Compound; Symmetry; Functional; Formation enthalpy [eV per atom]
L12 Pt3In; Pm-3m, No. 221; SevenNet-l3i5 (machine-learned potential); -0.38